First-principles data

HSE06 + SOC run on monoclinic molybdenum dioxydibromide [#9], n-type conduction finished: thermopower at 600 K for a doping level of 1e+18 cm⁻³ = -667 μV K⁻¹, thermopower at 600 K for a doping level of 1e+19 cm⁻³ = -469 μV K⁻¹, thermopower at 600 K for a doping level of 1e+20 cm⁻³ = -275 μV K⁻¹, thermopower at 600 K for a doping level of 1e+21 cm⁻³ = -134 μV K⁻¹
r2SCAN + SOC run on AgTaO3 [R3c], holes finished: thermopower at 600 K for a doping level of 1e+18 cm⁻³ = 842 μV K⁻¹, thermopower at 600 K for a doping level of 1e+19 cm⁻³ = 644 μV K⁻¹, thermopower at 600 K for a doping level of 1e+20 cm⁻³ = 445 μV K⁻¹, thermopower at 600 K for a doping level of 1e+21 cm⁻³ = 248 μV K⁻¹
r2SCAN + SOC run on rhombohedral CdInSbS [#160], n-type conduction (remark: The undoped crystal's own electrons and holes change the coefficient by 10 μV/K or more up to 10¹⁹ per cm³ at 300 K, up to 10¹⁹ at 600 K and up to 10²⁰ at 900 K, and the second set's often at heavier doping and lower temperature too. Those values, of which some even have their sign reversed, hang on the gap, and on giving electrons and holes the same relaxation time. r2SCAN usually makes a gap too narrow. HSE06 gives these bands a gap of 0.04 eV) finished: thermopower at 600 K for a doping level of 1e+18 cm⁻³ = 10 μV K⁻¹, thermopower at 600 K for a doping level of 1e+19 cm⁻³ = -37 μV K⁻¹, thermopower at 600 K for a doping level of 1e+20 cm⁻³ = -65 μV K⁻¹
HSE06 + SOC run on triclinic disilver dimolybdate, valence-band holes finished: thermopower at 600 K for a doping level of 1e+18 cm⁻³ = 753 μV K⁻¹, thermopower at 600 K for a doping level of 1e+19 cm⁻³ = 555 μV K⁻¹, thermopower at 600 K for a doping level of 1e+20 cm⁻³ = 358 μV K⁻¹, thermopower at 600 K for a doping level of 1e+21 cm⁻³ = 172 μV K⁻¹
r2SCAN + SOC run on hexagonal K3ScSi2O7 [#194], n-type conduction finished: thermopower at 600 K for a doping level of 1e+18 cm⁻³ = -525 μV K⁻¹, thermopower at 600 K for a doping level of 1e+19 cm⁻³ = -329 μV K⁻¹, thermopower at 600 K for a doping level of 1e+20 cm⁻³ = -148 μV K⁻¹, thermopower at 600 K for a doping level of 1e+21 cm⁻³ = -38 μV K⁻¹
HSE06 + SOC run on rhombohedral Zn5Se4S [#160], valence-band holes finished: thermopower at 600 K for a doping level of 1e+18 cm⁻³ = 551 μV K⁻¹, thermopower at 600 K for a doping level of 1e+19 cm⁻³ = 356 μV K⁻¹, thermopower at 600 K for a doping level of 1e+20 cm⁻³ = 184 μV K⁻¹, thermopower at 600 K for a doping level of 1e+21 cm⁻³ = 81 μV K⁻¹
HSE06 + SOC run on cubic zinc fluorozirconate, valence-band holes finished: thermopower at 600 K for a doping level of 1e+18 cm⁻³ = 821 μV K⁻¹, thermopower at 600 K for a doping level of 1e+19 cm⁻³ = 623 μV K⁻¹, thermopower at 600 K for a doping level of 1e+20 cm⁻³ = 424 μV K⁻¹, thermopower at 600 K for a doping level of 1e+21 cm⁻³ = 225 μV K⁻¹
r2SCAN + SOC run on monoclinic BaTe2F10 [#15], n-type conduction finished: thermopower at 600 K for a doping level of 1e+18 cm⁻³ = -683 μV K⁻¹, thermopower at 600 K for a doping level of 1e+19 cm⁻³ = -485 μV K⁻¹, thermopower at 600 K for a doping level of 1e+20 cm⁻³ = -289 μV K⁻¹, thermopower at 600 K for a doping level of 1e+21 cm⁻³ = -104 μV K⁻¹
r2SCAN + SOC run on (H3O)LiSO4 [Pna21], holes (remark: The holes are so heavy that they may hop rather than move in bands, which the calculation assumes) finished: thermopower at 600 K for a doping level of 1e+18 cm⁻³ = 826 μV K⁻¹, thermopower at 600 K for a doping level of 1e+19 cm⁻³ = 627 μV K⁻¹, thermopower at 600 K for a doping level of 1e+20 cm⁻³ = 429 μV K⁻¹, thermopower at 600 K for a doping level of 1e+21 cm⁻³ = 230 μV K⁻¹
r2SCAN + SOC run on tetragonal CuHg2AlSe4 [#82], n-type conduction (remark: The undoped crystal's own electrons and holes change the coefficient by 10 μV/K or more up to 10¹⁸ per cm³ at 600 K and up to 10¹⁹ at 900 K, and the second set's often at heavier doping and lower temperature too. Those values hang on the gap, and on giving electrons and holes the same relaxation time. r2SCAN usually makes a gap too narrow. HSE06 gives these bands a gap of 0.82 eV) finished: thermopower at 600 K for a doping level of 1e+18 cm⁻³ = -120 μV K⁻¹, thermopower at 600 K for a doping level of 1e+19 cm⁻³ = -92 μV K⁻¹
HSE06 + SOC run on HfSiTe [P4/nmm], holes finished: thermopower at 600 K for a doping level of 1e+18 cm⁻³ = -4 μV K⁻¹, thermopower at 600 K for a doping level of 1e+19 cm⁻³ = -4 μV K⁻¹, thermopower at 600 K for a doping level of 1e+20 cm⁻³ = -4 μV K⁻¹, thermopower at 600 K for a doping level of 1e+21 cm⁻³ = -6 μV K⁻¹
r2SCAN + SOC run on Ag2Bi2O2SeS [P4mm], holes (remark: The undoped crystal's own electrons and holes change the coefficient by 10 μV/K or more up to 10¹⁸ per cm³ at 600 K and up to 10¹⁹ at 900 K, and the second set's often at heavier doping and lower temperature too. Those values, of which some even have their sign reversed, hang on the gap, and on giving electrons and holes the same relaxation time. r2SCAN usually makes a gap too narrow. HSE06 gives these bands a gap of 0.92 eV) finished: thermopower at 600 K for a doping level of 1e+18 cm⁻³ = 527 μV K⁻¹, thermopower at 600 K for a doping level of 1e+19 cm⁻³ = 478 μV K⁻¹, thermopower at 600 K for a doping level of 1e+20 cm⁻³ = 290 μV K⁻¹, thermopower at 600 K for a doping level of 1e+21 cm⁻³ = 136 μV K⁻¹
HSE06 + SOC run on rhombohedral Sb2Se2S [#166], n-type conduction finished: thermopower at 600 K for a doping level of 1e+18 cm⁻³ = -174 μV K⁻¹, thermopower at 600 K for a doping level of 1e+19 cm⁻³ = -170 μV K⁻¹, thermopower at 600 K for a doping level of 1e+20 cm⁻³ = -81 μV K⁻¹
r2SCAN + SOC run on orthorhombic LiSrSb [#62], n-type conduction (remark: The undoped crystal's own electrons and holes change the coefficient by 10 μV/K or more up to 10¹⁸ per cm³ at 900 K, and the second set's often at heavier doping and lower temperature too. Those values hang on the gap, and on giving electrons and holes the same relaxation time. r2SCAN usually makes a gap too narrow. HSE06 gives these bands a gap of 1.01 eV) finished: thermopower at 600 K for a doping level of 1e+18 cm⁻³ = -568 μV K⁻¹, thermopower at 600 K for a doping level of 1e+19 cm⁻³ = -373 μV K⁻¹, thermopower at 600 K for a doping level of 1e+20 cm⁻³ = -201 μV K⁻¹, thermopower at 600 K for a doping level of 1e+21 cm⁻³ = -76 μV K⁻¹
r2SCAN + SOC run on monoclinic Ba2ZnAsN [#11], n-type conduction (remark: The undoped crystal's own electrons and holes change the coefficient by 10 μV/K or more up to 10¹⁹ per cm³ at 900 K, and the second set's often at heavier doping and lower temperature too. Those values hang on the gap, and on giving electrons and holes the same relaxation time. r2SCAN usually makes a gap too narrow. HSE06 gives these bands a gap of 1.31 eV) finished: thermopower at 600 K for a doping level of 1e+18 cm⁻³ = -668 μV K⁻¹, thermopower at 600 K for a doping level of 1e+19 cm⁻³ = -472 μV K⁻¹, thermopower at 600 K for a doping level of 1e+20 cm⁻³ = -276 μV K⁻¹, thermopower at 600 K for a doping level of 1e+21 cm⁻³ = -97 μV K⁻¹
r2SCAN + SOC run on orthorhombic BaLaAuTe3 [#63], n-type conduction (remark: The undoped crystal's own electrons and holes change the coefficient by 10 μV/K or more up to 10¹⁸ per cm³ at 900 K, and the second set's often at heavier doping and lower temperature too. Those values hang on the gap, and on giving electrons and holes the same relaxation time. r2SCAN usually makes a gap too narrow. HSE06 gives these bands a gap of 1.17 eV) finished: thermopower at 600 K for a doping level of 1e+18 cm⁻³ = -584 μV K⁻¹, thermopower at 600 K for a doping level of 1e+19 cm⁻³ = -387 μV K⁻¹, thermopower at 600 K for a doping level of 1e+20 cm⁻³ = -197 μV K⁻¹, thermopower at 600 K for a doping level of 1e+21 cm⁻³ = -54 μV K⁻¹
HSE06 + SOC run on Sb2TeS2 [R3m], holes finished: thermopower at 600 K for a doping level of 1e+18 cm⁻³ = 650 μV K⁻¹, thermopower at 600 K for a doping level of 1e+19 cm⁻³ = 460 μV K⁻¹, thermopower at 600 K for a doping level of 1e+20 cm⁻³ = 269 μV K⁻¹, thermopower at 600 K for a doping level of 1e+21 cm⁻³ = 107 μV K⁻¹
HSE06 + SOC run on ZnSnAs2 [P-4m2], holes finished: thermopower at 600 K for a doping level of 1e+18 cm⁻³ = 473 μV K⁻¹, thermopower at 600 K for a doping level of 1e+19 cm⁻³ = 326 μV K⁻¹, thermopower at 600 K for a doping level of 1e+20 cm⁻³ = 171 μV K⁻¹, thermopower at 600 K for a doping level of 1e+21 cm⁻³ = 67 μV K⁻¹
HSE06 + SOC run on baryte (barium sulphate), valence-band holes (remark: The holes are so heavy that they may hop rather than move in bands, which the calculation assumes) finished: thermopower at 600 K for a doping level of 1e+18 cm⁻³ = 862 μV K⁻¹, thermopower at 600 K for a doping level of 1e+19 cm⁻³ = 664 μV K⁻¹, thermopower at 600 K for a doping level of 1e+20 cm⁻³ = 466 μV K⁻¹, thermopower at 600 K for a doping level of 1e+21 cm⁻³ = 270 μV K⁻¹
HSE06 + SOC run on monoclinic tantalum(V) oxide [#5], n-type conduction finished: thermopower at 600 K for a doping level of 1e+18 cm⁻³ = -687 μV K⁻¹, thermopower at 600 K for a doping level of 1e+19 cm⁻³ = -489 μV K⁻¹, thermopower at 600 K for a doping level of 1e+20 cm⁻³ = -296 μV K⁻¹, thermopower at 600 K for a doping level of 1e+21 cm⁻³ = -133 μV K⁻¹
r2SCAN + SOC run on orthorhombic InAl4Sb5 [#44], valence-band holes finished: thermopower at 600 K for a doping level of 1e+18 cm⁻³ = 522 μV K⁻¹, thermopower at 600 K for a doping level of 1e+19 cm⁻³ = 328 μV K⁻¹, thermopower at 600 K for a doping level of 1e+20 cm⁻³ = 156 μV K⁻¹, thermopower at 600 K for a doping level of 1e+21 cm⁻³ = 49 μV K⁻¹
HSE06 + SOC run on Sr8CaP6 [R-3], electrons finished: thermopower at 600 K for a doping level of 1e+18 cm⁻³ = -540 μV K⁻¹, thermopower at 600 K for a doping level of 1e+19 cm⁻³ = -343 μV K⁻¹, thermopower at 600 K for a doping level of 1e+20 cm⁻³ = -160 μV K⁻¹, thermopower at 600 K for a doping level of 1e+21 cm⁻³ = -45 μV K⁻¹
r2SCAN + SOC run on trigonal Ba3Ge6O9N4 [#143], n-type conduction finished: thermopower at 600 K for a doping level of 1e+18 cm⁻³ = -466 μV K⁻¹, thermopower at 600 K for a doping level of 1e+19 cm⁻³ = -272 μV K⁻¹, thermopower at 600 K for a doping level of 1e+20 cm⁻³ = -107 μV K⁻¹
r2SCAN + SOC run on CaAs3 [P-1], electrons (remark: The undoped crystal's own electrons and holes change the coefficient by 10 μV/K or more up to 10¹⁹ per cm³ at 300 K, up to 10²⁰ at 600 K and up to 10²⁰ at 900 K, and the second set's often at heavier doping and lower temperature too. Those values, of which some even have their sign reversed, hang on the overlap, and on giving electrons and holes the same relaxation time. r2SCAN can close a real gap) finished: thermopower at 600 K for a doping level of 1e+18 cm⁻³ = -3 μV K⁻¹, thermopower at 600 K for a doping level of 1e+19 cm⁻³ = -23 μV K⁻¹, thermopower at 600 K for a doping level of 1e+20 cm⁻³ = -95 μV K⁻¹